1. surface of amorphous HfO2, initially bare, with 15.1 HF per nm² added, recoil ejection of HfF3 from the surface, 14.88 eV recoil of HfF3 as a whole along the outward surface normal, 3 Hf-F bonds to the surface, Hf 1.54 Å below the highest atom, 1.19 nm² cell, 0 K, single trajectory, departing fragment = kicked atoms plus any ligands still attached, minus any atoms that broke away: r2SCAN molecular dynamics (remark: may be off, as the trajectory didn't conserve energy well; a learned potential made the glass) kinetic energy of the departing fragment along the surface normal at t = 14.8 fs 13.57 eV, kinetic energy of the departing fragment along the surface normal at t = 31.3 fs 11.44 eV, kinetic energy of the departing fragment along the surface normal at t = 47.8 fs 9.53 eV, kinetic energy of the departing fragment along the surface normal at t = 67.3 fs 7.49 eV, kinetic energy of the departing fragment along the surface normal at t = 88.3 fs 5.94 eV, kinetic energy of the departing fragment along the surface normal at t = 110.8 fs 6.81 eV
2. hexagonal lanthanum oxide (P-3m1), C substitutional on O (C_O), M_tot = 0 μ_B at q = +4, M_tot = 1 μ_B at q = +3, metastable state at q = +3: DFT (r2SCAN) (remark: it has rearranged away from the named sites; one charge is never the lowest (negative U); such barriers missed their lab check, and real ones can be far lower) Marcus barrier for electron capture in charge state +4 0.02 eV